Mg2Sn2SiGeO10 (space group Cm); PBE (remark: doubtful: the cell and its end members may not have kept one structure); ΔE_mix vs. Amm2 MgSnGeO5 and Amm2 MgSnSiO5: 1.211 meV atom⁻¹